We ran HSE06 hybrid DFT on ZnHgMg2Te4 in Pm, no. 6 and found that its lattice parameter a is 7.842 Å, its b-axis lattice constant is 4.529 Å, its lattice parameter c is 7.854 Å, its ρ is 5.212 g cm⁻³, its mean nearest-neighbour (NN) spacing is 2.736 Å and its conventional-cell β is 109.5 degrees.

When ordered Sn0.5Ge0.5 in C2/m, no. 12 ((001) biaxial strain, ε = +0.8%) is calculated with DFT (PBEsol), the average volume per atom is 28.8 Å³ per atom.

When In3Ca in Pm-3m, no. 221 is calculated with MACE-MPA-0 (machine-learned potential), the softest optical mode frequency at q = 0 (negative if unstable) is 65.33 cm^-1.

When ordered Rb0.5K2.5As in P3m1, no. 156 is calculated with r2SCAN meta-GGA, the compression modulus is 14 GPa.

We ran DFT (PBEsol) on MnSrAs in P4/nmm, no. 129 (under 4.5 GPa pressure) and found that its polycrystalline transverse sound velocity is 2.245 km s⁻¹ and its θD from the mean sound velocity is 272.2 K.

When CuYP2Se6 in P-31c, no. 163 is calculated with r2SCAN+D3(BJ), the hole effective mass mh* harmonically averaged over directions is 1.593 mₑ.

We ran DFT (PBEsol) on VMoCr2N4 in P-6m2, no. 187 and found that its average DOS within approximately ±0.2 eV of the Fermi level is 0.498 states/eV per atom.

We ran DFT (PBEsol) on PbZnNi6 in P-6m2, no. 187 and found that its net spin moment is 0.12 μB/atom.

When Pt2Mg4YSr in Amm2, no. 38 is calculated with r2SCAN meta-GGA, the heat of formation is -0.68 eV atom⁻¹.

We ran DFT-LDA on Ga2AgCuW4 in Pm, no. 6 and found that its average DOS within approximately ±0.2 eV of the Fermi level is 0.464 states/eV per atom.

When Al4Rh4Ir4In3Cd in P-43m, no. 215 is calculated with DFT (PBEsol), the average volume per atom is 14.8 Å³ per atom.

When Ge3SSe5 in P31m, no. 157 is calculated with rev-vdW-DF2, the heat of formation is -0.16 eV atom⁻¹.

We ran DFT (PBEsol) on Au7PdNi in P-31m, no. 162 and found that its average volume per atom is 16.0 Å³ per atom.

We ran DFT (PBEsol) on In3AgAu3Pd2 in P-62m, no. 189 (under 2.5 GPa pressure) (remark: doubtful) and found that its average DOS within approximately ±0.2 eV of the Fermi level is 0.317 states/eV per atom.

We ran rVV10 on W2Re2S7Te in Pm and found that its softest optical mode frequency at q = 0 (negative if unstable) is 22.35 cm^-1.

We ran HSE06 hybrid DFT on BiNiAu5 in P4/mmm, no. 123 and found that its average volume per atom is 19.3 Å³ per atom.